Simulation summary

Task: estimate the a mean-field microkinetic model on RPBE//rev-vdW-DF2 (worse than guessing on published processes) result for thermal ALD of Ir on Ir(111) from Ir(CH2CHCHCH2)Cp, then H2 (doses: 10 Pa for 2 s then 100 Pa for 10 s, with 5 s purges) (remark: this model missed its lab check; the model has no sink for the precursor's carbon, so any that stays limits growth; no growth of Ir; that may be false, as this functional puts deposition too far uphill).
Answer: net growth per cycle of iridium at a deposition temperature of 100 °C 0.00 atoms/nm², net growth per cycle of iridium at a deposition temperature of 200 °C 0.00 atoms/nm², net growth per cycle of iridium at a deposition temperature of 300 °C 0.00 atoms/nm² and net growth per cycle of iridium at a deposition temperature of 400 °C 0.00 atoms/nm²

Q: What does a mean-field microkinetic model on RPBE//rev-vdW-DF2 (worse than guessing on published processes) give for thermal ALD of IrSi on Si-terminated IrSi(011) (axes b < a < c) from Ir(EtCp)(cod), then SiH3CH3 (doses: 10 Pa for 2 s then 100 Pa for 10 s, with 5 s purges, cod: 1,5-cyclooctadiene) (remark: this model missed its lab check; growth from the precursor alone may be false; the model has no sink for the precursor's carbon, so any that stays limits growth; no growth of IrSi; that may be false, as this functional puts deposition too far uphill)?
A: The net growth per cycle of iridium at a deposition temperature of 400 °C is 0.00 atoms/nm² and the net growth per cycle of silicon at a deposition temperature of 400 °C is 0.00 atoms/nm².